When the InTeS (001) surface (space group No. 63) (14.2 Å film) is calculated with HSE12s+SOC, the work function φ is 5.0 eV.
We ran HISS on the Pb$_4$CdS$_5$ (100) surface (space group No. 71) (6.1 Å film) and found that its work function φ is 4.6 eV.
We ran DFT-LDA on the Ag$_3$ZnIn$_8$ (111) surface (space group No. 221) (3.8 Å film) and found that its work function φ is 4.3 eV.
We ran vdW-DF-cx on the Hf$_2$ZrVN$_4$ (11$\bar{2}$0) surface (space group No. 160) (4.7 Å film) and found that its work function φ is 3.0 eV.
When the (100) surface of Ca2Mg5Y (space group I4/mmm) (13.3 Å film) is calculated with MGGAC, the work function φ is 3.3 eV.
We ran rev-vdW-DF2 on the Rh$_2$Al$_3$ (10$\bar{1}$0) surface (space group No. 164) (10.8 Å film) and found that its work function φ is 4.7 eV.
We ran r2SCAN meta-GGA on the (110) surface of V2Mn3Al (space group P4/mmm) (8.1 Å film) (remark: doubtful) and found that its work function φ is 4.6 eV.
We ran r2SCAN meta-GGA on the (100) surface of Ta8Pt (space group I4/mmm) (14.4 Å film) and found that its work function φ is 4.0 eV.
When the (11-20) surface of Ta6Nb (space group R-3) (12.3 Å film) is calculated with HSE06 hybrid DFT, the work function φ is 4.2 eV.
We ran rev-vdW-DF2 on a two-dimensional (2D) nanosheet of HfSnS$_2$Te$_2$ (space group No. 10) (2 layers) (remark: doubtful) and found that its work function φ is 5.6 eV.
When a (10$\bar{1}$0)-oriented slab of Hf$_6$ZnSn$_2$ (about 13 Å thick (on the ordered crystal's own axes), with Pb for the outermost Sn) is calculated with DFT (PBEsol), the work function φ is 4.1 eV.
We ran HSE06 hybrid DFT on the (110) surface of MnIr4 (space group I4/m) (8.5 Å film) (remark: not the ground state) and found that its work function φ is 5.2 eV.
When the (100) surface of HfZrNb2Si2 (space group I4mm) (3.8 Å film) is calculated with DFT (PBEsol), the work function φ is 4.0 eV.
We ran r²SCAN+D3(BJ) on the (100) surface of Ba2Mg6In (space group C2/m) (15.9 Å film) and found that its work function φ is 2.6 eV.
We ran DFT (PBEsol) on a (11$\bar{2}$0)-oriented slab of iridium monoboride (about 14 Å thick, with Ni for the outermost Ir) and found that its work function φ is 5.2 eV.
We ran rev-vdW-DF2 on the Rh$_3$Pt (0001) surface (space group No. 194) (8.8 Å film) and found that its work function φ is 5.7 eV.
We ran DFT-LDA on the TiVRuSn (110) surface (space group No. 216) (4.4 Å film) and found that its work function φ is 4.4 eV.
When the (100) surface of MnNi2Zn (space group I4/mmm) (7.5 Å film) is calculated with HSE12s (remark: doubtful), the work function φ is 4.1 eV.
We ran r2SCAN meta-GGA on the RuGeSi (001) surface (space group No. 129) (5.4 Å film) and found that its work function φ is 5.0 eV.
When the (010) surface of CaAs2 (space group P21/m) (3.8 Å film) is calculated with r2SCAN meta-GGA, the work function φ is 4.1 eV.
When a (10-10) film of Sr2Zn6Ga3 (about 13 Å thick (on the ordered crystal's own axes), with In for the outermost Ga) is calculated with HSE06 hybrid DFT, the work function φ is 3.5 eV.
We ran DFT-LDA on the Ba$_2$Zn (101) surface (space group No. 140) (8.2 Å film) and found that its work function φ is 1.1 eV.
When a two-dimensional (2D) nanosheet of ScGeTe$_3$ is calculated with N12, the work function φ is 5.0 eV.
We ran r2SCAN meta-GGA on the Ta$_7$V$_6$ (10$\bar{1}$1) surface (space group No. 166) (4.3 Å film) and found that its work function φ is 4.1 eV.